Relaxed structures from a DFT study of Ni on Ge's site at the 90° Shockley partial in Ge (Fd-3m)

They can include metastable forms and reference structures, such as a clean host or a free molecule. Learned potentials proposed many of the starting structures, and made any amorphous part.

The defect in the dipole's cell (Ge575Ni), relaxed in r2SCAN:
576
Lattice="19.6666 -19.7399 -0.006 21.9507 19.7399 -0.0039 0 0 16.0607" pbc="T T T"
Ge 17.235 -16.063 0.04
Ge 17.154 -13.594 0.018
Ge 24.103 -13.562 0.035
Ge 19.472 -12.763 0.02
Ge 26.371 -12.69 0.033
Ge 12.45 -10.308 0.014
Ge 7.803 -6.953 0.044
Ge 10.134 -6.049 0.039
Ge 37.013 0.349 -0.003
Ge 36.857 2.836 0.011
Ge 32.053 3.458 0.025
Ge 32.059 6.008 0.029
Ge 34.388 6.918 0.014
Ge 27.417 9.45 -0.004
Ge 22.75 10.276 -0.006
Ge 29.756 10.282 0.022
Ge 15.832 12.702 0.041
Ge 22.716 12.739 0.027
Ge 18.102 13.557 0.03
Ge 25.028 13.561 0.036
Ge 21.932 -16.862 0.076
Ge 10.125 -3.525 0.063
Ge 5.28 -2.874 0.098
Ge 33.155 -2.904 0.129
Ge 39.47 -0.434 0.059
Ge 9.04 3.027 0.114
Ge 4.537 3.724 0.089
Ge 18.002 16.01 0.07
Ge 24.923 16.023 0.071
Ge 20.266 16.86 0.06
Ge 4.939 -0.414 0.249
Ge 2.582 0.416 0.167
Ge 32.437 -0.528 0.54
Ge 9.493 0.649 0.538
Ge 11.868 0.666 1.491
Ge 30.218 -0.696 1.67
Ge 16.452 -0.417 1.774
Ge 18.813 0.407 1.845
Ge 27.508 -6.212 1.947
Ge 27.552 -3.784 1.927
Ge 20.772 -3.708 1.921
Ge 13.733 -3.636 1.898
Ge 29.846 -3.079 1.926
Ge 16.135 -2.87 1.899
Ge 23.101 -2.867 1.923
Ge 23.358 -0.41 1.885
Ge 25.692 0.427 1.864
Ge 19.102 2.861 1.904
Ge 26.053 2.873 1.935
Ge 12.308 3.049 1.867
Ge 21.435 3.7 1.919
Ge 28.449 3.653 1.947
Ge 14.621 3.754 1.886
Ge 14.679 6.196 1.932
Ge 10.121 7.102 1.947
Ge 13.655 -13.609 2.03
Ge 20.644 -13.58 2.033
Ge 15.98 -12.764 2.024
Ge 22.941 -12.749 2.034
Ge 15.964 -10.287 1.996
Ge 22.905 -10.293 1.997
Ge 29.777 -10.224 1.954
Ge 18.293 -9.467 1.99
Ge 25.196 -9.452 1.993
Ge 11.288 -9.438 2.025
Ge 32.089 -7.09 1.962
Ge 18.331 -6.999 1.955
Ge 25.212 -7.011 1.962
Ge 11.306 -6.924 2.033
Ge 20.661 -6.172 1.953
Ge 34.352 -6.226 2.041
Ge 13.664 -6.124 1.952
Ge 35.673 3.652 2.041
Ge 28.534 6.13 1.981
Ge 21.548 6.163 1.954
Ge 30.899 6.906 2.028
Ge 16.981 6.995 1.952
Ge 23.878 6.989 1.964
Ge 17.001 9.443 1.993
Ge 30.918 9.419 2.031
Ge 23.913 9.455 1.997
Ge 12.435 10.236 1.963
Ge 19.295 10.277 1.996
Ge 26.242 10.275 2.007
Ge 19.255 12.735 2.03
Ge 26.219 12.748 2.037
Ge 21.546 13.568 2.034
Ge 18.444 -16.867 2.053
Ge 20.745 -16.039 2.067
Ge 6.593 -6.151 2.055
Ge 34.277 -3.786 2.096
Ge 6.515 -3.676 2.09
Ge 36.511 -2.893 2.077
Ge 8.833 -2.773 2.108
Ge 1.412 -0.427 2.133
Ge 40.641 0.4 2.075
Ge 33.346 2.77 2.091
Ge 5.689 2.893 2.106
Ge 7.911 3.824 2.109
Ge 7.85 6.255 2.052
Ge 21.435 16.03 2.066
Ge 23.728 16.853 2.079
Ge 36.067 -0.448 2.155
Ge 6.06 0.441 2.273
Ge 33.69 0.329 2.447
Ge 8.438 -0.329 2.473
Ge 12.935 -0.314 3.576
Ge 29.225 0.311 3.703
Ge 26.845 -0.422 3.826
Ge 15.334 0.422 3.759
Ge 30.94 -3.925 3.941
Ge 17.283 -3.704 3.917
Ge 24.212 -3.695 3.937
Ge 19.641 -2.881 3.925
Ge 26.526 -2.873 3.925
Ge 12.564 -2.766 3.897
Ge 19.917 -0.423 3.874
Ge 22.261 0.423 3.896
Ge 29.63 2.767 3.932
Ge 15.67 2.872 3.888
Ge 22.559 2.878 3.933
Ge 17.99 3.69 3.915
Ge 24.916 3.707 3.944
Ge 11.258 3.933 3.9
Ge 11.262 6.335 3.944
Ge 13.579 7.036 3.946
Ge 17.175 -13.569 4.037
Ge 24.099 -13.565 4.048
Ge 19.489 -12.747 4.037
Ge 26.368 -12.694 4.047
Ge 12.453 -10.295 4.033
Ge 19.458 -10.283 4.003
Ge 26.337 -10.261 4.005
Ge 14.792 -9.459 4.001
Ge 21.769 -9.455 4
Ge 28.629 -9.447 3.965
Ge 14.825 -6.973 3.966
Ge 21.802 -6.993 3.968
Ge 28.63 -7.03 3.956
Ge 30.947 -6.325 3.961
Ge 17.178 -6.173 3.958
Ge 24.112 -6.155 3.965
Ge 18.094 6.152 3.956
Ge 25.028 6.172 3.975
Ge 34.402 6.939 4.036
Ge 20.406 6.985 3.965
Ge 27.379 6.979 3.989
Ge 20.44 9.447 3.998
Ge 13.581 9.456 3.971
Ge 27.414 9.459 4.016
Ge 15.87 10.272 4.003
Ge 22.75 10.276 4.006
Ge 29.755 10.286 4.039
Ge 15.834 12.711 4.046
Ge 22.717 12.741 4.035
Ge 18.107 13.565 4.041
Ge 25.029 13.563 4.046
Ge 21.926 -16.862 4.08
Ge 17.277 -16.033 4.064
Ge 7.804 -6.95 4.059
Ge 10.136 -6.049 4.053
Ge 10.126 -3.524 4.077
Ge 33.161 -3.008 4.133
Ge 5.282 -2.872 4.105
Ge 39.596 -0.42 4.13
Ge 2.569 0.415 4.141
Ge 37.227 0.408 4.133
Ge 36.915 2.874 4.06
Ge 9.04 3.027 4.129
Ge 32.077 3.519 4.076
Ge 4.533 3.721 4.098
Ge 32.066 6.042 4.053
Ge 18.004 16.021 4.077
Ge 24.927 16.026 4.078
Ge 20.277 16.861 4.083
Ge 4.931 -0.412 4.239
Ge 32.709 -0.633 4.577
Ge 9.493 0.65 4.553
Ge 11.865 0.666 5.507
Ge 30.354 -0.651 5.604
Ge 16.451 -0.417 5.798
Ge 20.779 -3.703 5.939
Ge 27.596 -3.745 5.936
Ge 13.733 -3.634 5.915
Ge 29.908 -3.036 5.932
Ge 16.136 -2.868 5.918
Ge 23.111 -2.862 5.942
Ge 23.405 -0.408 5.892
Ge 18.811 0.409 5.876
Ge 25.764 0.419 5.86
Ge 19.098 2.863 5.925
Ge 26.077 2.87 5.942
Ge 12.306 3.049 5.884
Ge 28.48 3.639 5.949
Ge 21.431 3.701 5.942
Ge 14.619 3.756 5.904
Ge 20.663 -13.563 6.05
Ge 15.994 -12.752 6.042
Ge 22.957 -12.734 6.05
Ge 15.971 -10.277 6.014
Ge 22.919 -10.277 6.012
Ge 29.778 -10.224 5.97
Ge 18.3 -9.459 6.007
Ge 11.29 -9.429 6.044
Ge 25.21 -9.434 6.008
Ge 32.091 -7.085 5.978
Ge 18.337 -6.992 5.972
Ge 25.234 -6.989 5.977
Ge 20.666 -6.166 5.971
Ge 27.534 -6.184 5.961
Ge 13.665 -6.12 5.969
Ge 28.544 6.123 5.989
Ge 14.678 6.199 5.952
Ge 21.546 6.163 5.972
Ge 16.98 6.998 5.967
Ge 23.874 6.992 5.984
Ge 10.12 7.101 5.963
Ge 17.003 9.445 6.005
Ge 30.92 9.429 6.049
Ge 23.911 9.459 6.013
Ge 12.435 10.24 5.979
Ge 19.298 10.277 6.007
Ge 26.239 10.28 6.026
Ge 19.264 12.733 6.037
Ge 21.557 13.562 6.047
Ge 18.483 -16.849 6.076
Ge 20.774 -16.021 6.085
Ge 13.668 -13.59 6.053
Ge 11.306 -6.918 6.05
Ge 34.365 -6.239 6.061
Ge 6.591 -6.146 6.069
Ge 34.302 -3.806 6.122
Ge 6.512 -3.671 6.104
Ge 36.533 -2.891 6.091
Ge 8.831 -2.772 6.122
Ge 40.778 0.429 6.101
Ge 33.384 2.77 6.117
Ge 5.683 2.892 6.118
Ge 35.703 3.675 6.069
Ge 7.906 3.823 6.123
Ge 7.848 6.255 6.067
Ge 30.905 6.92 6.051
Ge 26.217 12.753 6.053
Ge 21.454 16.02 6.077
Ge 23.744 16.852 6.092
Ge 1.495 -0.422 6.152
Ge 36.173 -0.433 6.201
Ge 6.045 0.439 6.278
Ge 8.428 -0.328 6.481
Ge 33.793 0.332 6.512
Ge 12.927 -0.315 7.592
Ge 29.337 0.327 7.706
Ge 26.928 -0.413 7.833
Ge 15.323 0.422 7.775
Ge 17.289 -3.7 7.934
Ge 19.65 -2.876 7.943
Ge 26.56 -2.856 7.94
Ge 12.56 -2.766 7.912
Ge 19.949 -0.421 7.891
Ge 22.312 0.42 7.913
Ge 29.665 2.784 7.946
Ge 15.668 2.87 7.904
Ge 22.573 2.877 7.947
Ge 17.985 3.695 7.932
Ge 11.255 3.934 7.916
Ge 12.459 -10.286 8.05
Ge 19.47 -10.271 8.019
Ge 26.345 -10.25 8.021
Ge 14.797 -9.452 8.018
Ge 21.781 -9.444 8.016
Ge 28.636 -9.434 7.98
Ge 14.829 -6.967 7.982
Ge 21.816 -6.982 7.983
Ge 28.643 -7.014 7.973
Ge 30.959 -6.304 7.977
Ge 17.182 -6.167 7.974
Ge 24.128 -6.142 7.981
Ge 30.969 -3.9 7.962
Ge 24.239 -3.682 7.95
Ge 24.933 3.698 7.956
Ge 18.092 6.156 7.972
Ge 25.033 6.166 7.988
Ge 11.261 6.337 7.961
Ge 13.575 7.046 7.965
Ge 20.405 6.986 7.98
Ge 27.385 6.968 8
Ge 20.441 9.446 8.011
Ge 13.578 9.47 7.993
Ge 27.416 9.454 8.029
Ge 15.875 10.266 8.019
Ge 22.751 10.277 8.024
Ge 18.123 13.554 8.049
Ge 21.937 -16.856 8.104
Ge 17.305 -16.014 8.083
Ge 17.195 -13.553 8.054
Ge 24.107 -13.558 8.066
Ge 19.505 -12.734 8.053
Ge 26.374 -12.686 8.064
Ge 7.8 -6.944 8.073
Ge 10.133 -6.045 8.069
Ge 10.122 -3.522 8.094
Ge 5.284 -2.872 8.125
Ge 39.713 -0.415 8.114
Ge 37.402 0.441 8.095
Ge 36.953 2.888 8.078
Ge 9.035 3.029 8.144
Ge 32.11 3.532 8.094
Ge 4.541 3.728 8.118
Ge 32.082 6.053 8.068
Ge 34.415 6.951 8.058
Ge 29.752 10.294 8.052
Ge 15.849 12.702 8.064
Ge 22.72 12.739 8.053
Ge 25.031 13.563 8.065
Ge 18.032 16.005 8.08
Ge 24.929 16.025 8.098
Ge 20.3 16.855 8.087
Ge 33.202 -3.02 8.163
Ge 2.601 0.422 8.178
Ge 4.949 -0.41 8.267
Ge 32.795 -0.644 8.643
Ge 9.479 0.649 8.568
Ge 11.856 0.665 9.522
Ge 30.442 -0.614 9.653
Ge 16.448 -0.417 9.805
Ge 13.731 -3.633 9.93
Ge 29.937 -2.99 9.949
Ge 16.134 -2.868 9.931
Ge 23.467 -0.406 9.916
Ge 18.808 0.41 9.877
Ge 25.86 0.411 9.897
Ge 19.101 2.864 9.935
Ge 12.302 3.046 9.899
Ge 14.615 3.753 9.917
Ge 15.979 -10.268 10.029
Ge 22.926 -10.271 10.03
Ge 29.783 -10.209 9.988
Ge 18.307 -9.452 10.022
Ge 25.218 -9.424 10.025
Ge 18.344 -6.986 9.987
Ge 25.248 -6.977 9.994
Ge 32.097 -7.045 10.006
Ge 20.676 -6.16 9.986
Ge 27.55 -6.164 9.978
Ge 13.664 -6.12 9.984
Ge 20.795 -3.696 9.954
Ge 27.624 -3.724 9.957
Ge 23.133 -2.854 9.957
Ge 26.096 2.868 9.957
Ge 28.493 3.629 9.968
Ge 21.435 3.704 9.952
Ge 28.55 6.117 10.002
Ge 14.677 6.195 9.964
Ge 21.547 6.166 9.986
Ge 16.978 6.997 9.984
Ge 23.877 6.991 9.997
Ge 10.123 7.112 9.981
Ge 17.003 9.445 10.025
Ge 23.912 9.457 10.028
Ge 12.435 10.269 10.001
Ge 19.3 10.269 10.021
Ge 26.241 10.275 10.041
Ge 18.484 -16.852 10.102
Ge 20.774 -16.02 10.106
Ge 13.688 -13.581 10.069
Ge 20.665 -13.561 10.069
Ge 16.007 -12.74 10.058
Ge 22.96 -12.729 10.068
Ge 11.29 -9.426 10.058
Ge 11.305 -6.917 10.065
Ge 34.385 -6.241 10.079
Ge 6.59 -6.148 10.088
Ge 6.51 -3.673 10.124
Ge 36.569 -2.894 10.078
Ge 8.829 -2.772 10.141
Ge 36.38 -0.417 10.102
Ge 40.787 0.426 10.139
Ge 33.419 2.792 10.131
Ge 5.687 2.896 10.139
Ge 35.729 3.686 10.088
Ge 7.909 3.829 10.141
Ge 7.852 6.262 10.084
Ge 30.902 6.931 10.057
Ge 30.918 9.436 10.057
Ge 19.268 12.72 10.05
Ge 26.217 12.749 10.07
Ge 21.557 13.561 10.064
Ge 21.454 16.018 10.096
Ge 23.743 16.852 10.112
Ge 34.34 -3.811 10.153
Ge 1.502 -0.42 10.18
Ge 6.047 0.442 10.309
Ge 34.085 0.387 10.407
Ge 8.427 -0.329 10.507
Ge 12.928 -0.314 11.605
Ge 29.521 0.303 11.846
Ge 15.326 0.422 11.786
Ge 17.287 -3.702 11.945
Ge 12.56 -2.766 11.928
Ge 19.935 -0.421 11.887
Ge 27.034 -0.42 11.893
Ge 22.29 0.422 11.898
Ge 15.669 2.87 11.916
Ge 17.987 3.693 11.943
Ge 11.256 3.933 11.931
Ge 19.466 -10.278 12.036
Ge 26.359 -10.231 12.037
Ge 14.794 -9.455 12.032
Ge 21.779 -9.446 12.032
Ge 28.652 -9.399 11.997
Ge 14.827 -6.969 11.997
Ge 21.818 -6.983 11.999
Ge 28.675 -6.966 11.992
Ge 17.18 -6.17 11.987
Ge 30.987 -6.198 12.003
Ge 24.132 -6.14 11.997
Ge 31.017 -3.754 12.01
Ge 24.252 -3.68 11.969
Ge 19.647 -2.877 11.95
Ge 26.582 -2.851 11.967
Ge 29.688 2.781 11.963
Ge 22.574 2.877 11.955
Ge 24.935 3.699 11.965
Ge 18.094 6.154 11.987
Ge 25.035 6.166 12
Ge 11.262 6.336 11.974
Ge 13.576 7.04 11.975
Ge 20.406 6.988 11.996
Ge 27.389 6.964 12.015
Ge 20.439 9.449 12.031
Ge 27.417 9.449 12.044
Ge 13.58 9.463 12
Ge 15.873 10.268 12.04
Ge 22.751 10.276 12.039
Ge 21.937 -16.856 12.124
Ge 17.285 -16.031 12.103
Ge 17.183 -13.568 12.072
Ge 24.112 -13.551 12.082
Ge 19.495 -12.742 12.071
Ge 26.38 -12.672 12.079
Ge 12.458 -10.287 12.062
Ge 7.801 -6.95 12.091
Ge 10.133 -6.047 12.085
Ge 10.122 -3.523 12.11
Ge 5.28 -2.872 12.145
Ge 39.703 -0.428 12.15
Ge 37.383 0.393 12.15
Ge 36.935 2.849 12.11
Ge 32.098 3.551 12.109
Ge 4.542 3.731 12.136
Ge 32.077 6.062 12.06
Ge 34.407 6.949 12.063
Ge 29.755 10.286 12.07
Ge 15.842 12.705 12.094
Ge 22.717 12.739 12.071
Ge 18.123 13.538 12.059
Ge 25.028 13.563 12.082
Ge 18.026 15.981 12.085
Ge 24.925 16.025 12.118
Ge 20.29 16.845 12.109
Ge 33.281 -2.89 12.165
Ge 2.582 0.419 12.215
Ge 9.037 3.028 12.16
Ge 4.938 -0.412 12.295
Ge 9.485 0.649 12.586
Ge 33.667 -0.46 12.676
Ge 11.861 0.666 13.537
Ge 16.451 -0.417 13.818
Ge 13.732 -3.634 13.944
Ge 16.135 -2.868 13.944
Ge 35.997 -0.571 13.924
Ge 23.408 -0.411 13.897
Ge 18.812 0.409 13.887
Ge 25.773 0.41 13.859
Ge 19.102 2.863 13.948
Ge 12.306 3.048 13.913
Ge 14.619 3.754 13.931
Ge 15.952 -10.307 14.042
Ge 22.923 -10.274 14.043
Ge 29.777 -10.218 13.998
Ge 18.285 -9.478 14.035
Ge 25.217 -9.422 14.04
Ge 32.083 -7.071 14.003
Ge 18.328 -7.004 14
Ge 25.25 -6.974 14.01
Ge 20.66 -6.174 13.997
Ge 13.663 -6.122 13.999
Ge 27.554 -6.149 13.999
Ge 20.778 -3.708 13.962
Ge 27.643 -3.703 13.987
Ge 23.112 -2.864 13.962
Ge 29.955 -2.929 14.028
Ge 30.503 -0.514 13.983
Ge 26.086 2.862 13.967
Ge 28.492 3.619 13.982
Ge 21.436 3.701 13.963
Ge 28.55 6.107 14.017
Ge 14.679 6.196 13.978
Ge 21.548 6.164 14
Ge 16.981 6.995 13.999
Ge 23.878 6.99 14.01
Ge 10.12 7.105 13.992
Ge 17.003 9.443 14.041
Ge 23.912 9.456 14.043
Ge 12.43 10.249 14.002
Ge 19.296 10.278 14.043
Ge 18.472 -16.862 14.116
Ge 20.765 -16.027 14.123
Ge 13.62 -13.666 14.07
Ge 20.659 -13.568 14.084
Ge 15.954 -12.795 14.068
Ge 22.955 -12.733 14.083
Ge 11.288 -9.433 14.073
Ge 11.306 -6.921 14.08
Ge 6.591 -6.15 14.103
Ge 34.352 -6.237 14.103
Ge 6.511 -3.674 14.14
Ge 36.553 -2.96 14.091
Ge 33.244 2.535 14.087
Ge 35.578 3.564 14.071
Ge 7.849 6.258 14.098
Ge 30.909 6.909 14.074
Ge 30.92 9.42 14.076
Ge 26.241 10.275 14.054
Ge 19.258 12.735 14.078
Ge 26.217 12.748 14.085
Ge 21.552 13.56 14.084
Ge 21.442 16.017 14.117
Ge 23.733 16.85 14.132
Ge 34.291 -3.802 14.178
Ge 8.83 -2.773 14.156
Ge 1.467 -0.426 14.22
Ge 40.731 0.411 14.187
Ge 5.687 2.893 14.154
Ge 7.909 3.825 14.156
Ge 6.049 0.44 14.326
Ge 8.43 -0.329 14.522
Ni 32.596 0.329 14.476
Ge 12.933 -0.314 15.62
Ge 29.099 0.317 15.837
Ge 15.331 0.421 15.8
Ge 12.563 -2.766 15.942
Ge 19.932 -0.424 15.902
Ge 26.761 -0.423 15.908
Ge 22.286 0.419 15.914
Ge 15.671 2.87 15.931
Ge 11.258 3.933 15.945
Ge 19.45 -10.296 16.047
Ge 14.786 -9.467 16.045
Ge 21.763 -9.463 16.044
Ge 28.632 -9.439 16.01
Ge 14.823 -6.977 16.01
Ge 21.798 -7 16.01
Ge 28.638 -7.019 16.005
Ge 30.955 -6.313 16.012
Ge 17.176 -6.175 16.002
Ge 24.107 -6.16 16.009
Ge 30.971 -3.911 16.013
Ge 17.284 -3.705 15.959
Ge 24.208 -3.703 15.979
Ge 19.644 -2.881 15.965
Ge 26.517 -2.876 15.975
Ge 29.598 2.752 16.021
Ge 22.569 2.875 15.969
Ge 17.99 3.691 15.958
Ge 24.928 3.698 15.975
Ge 18.095 6.153 16.002
Ge 25.034 6.166 16.013
Ge 11.262 6.336 15.988
Ge 13.576 7.04 15.988
Ge 20.406 6.987 16.01
Ge 27.387 6.966 16.025
Ge 20.439 9.449 16.046
Ge 13.577 9.462 16.011
Ge 26.341 -10.255 16.051
Ge 15.869 10.265 16.051
